Calculated properties

Compound & Space group & Functional & Remark & Energy of mixing ΔE$_{mix}$ (reference states: GaAl$_3$As$_4$ and GaIn$_3$As$_4$, both in space group P2/m) [meV/atom] \\
\hline
GaAlIn2As4 & P2/m, No. 10 & LDA & doubtful: it includes the strain energy of another functional's geometry & 29.43 \\